Simulation summary

Calculations on Ag4SnTeSe2 (R-3m, No. 166) with r²SCAN+rVV10 yield a heat of formation of -0.1 eV/atom.

Calculations on rutile (titanium(IV) oxide) with DFT (r2SCAN) yield a density of 4.25 g/cc, a formation energy with respect to competing phases of 14 meV per atom and an E_coh of 6.77 eV/atom. Measurements on it find a density of 4.2 g/cm³ (rutile, 293 K) and a cohesive energy of 6.63 eV per atom (rutile).

With hybrid DFT (HSE06), we obtain for InOCl (Pmmn) a computed E_g^dir of 4.10 eV.

With DFT (r2SCAN), we obtain for MnCl2 (P-31m) a site magnetic moment (max.) of 4.43 μB, a μ_0M of 0.30 T and an energy gain of the FM state over the most stable alternative spin configuration of -54 meV per magnetic atom.

Calculations on Cr2OF5 (C2, No. 5) with r²SCAN+U+rVV10 (remark: the magnetic order is undecided) yield a total magnetic moment per atom of 0.6 μB/atom.

With DFT (r2SCAN), we obtain for Na2Rh9Tl2Pb6 (P6/mmm, No. 191) (no spin) a density of 11.47 g/cc, an E_coh of 3.87 eV/atom and a DOS at the Fermi level of 0.57 per eV per atom.

With DFT (r2SCAN), we obtain for La2Pt2Cd (P4/mbm, No. 127) a total magnetic moment per atom of 0.0 μB/atom.

Calculations on RbLiMoO4 (lithium rubidium molybdate) (R3c, No. 161) with DFT (r2SCAN) yield a computed E_g^dir of 4.99 eV.

With DFT-PBE, we obtain for U2Rh2Sn (P4/mbm, No. 127) a density of 12.82 g/cc, a formation energy with respect to competing phases of -7 meV per atom, an E_coh of 5.90 eV/atom and a DOS at the Fermi level of 2.31 per eV per atom.

With DFT (r2SCAN), we obtain for ZnMnN2 (I-42d, No. 122) a site magnetic moment (max.) of 2.59 μB, a μ_0M of 0.78 T, an abs((N_↑ − N_↓)/(N_↑ + N_↓)) at E_F of 97 % and an energy gain of the FM state over the most stable alternative spin configuration of 21.8 meV per magnetic atom.

Calculations on BaSrFe4O8 (P-31m, No. 162) with DFT-PBE yield a heat of formation of -1.9 eV/atom.

Calculations on ScZrF6 (Fm-3m, No. 225) with DFT-PBE yield a modulus of elasticity in shear of 31 GPa and a Young's modulus E of 83 GPa.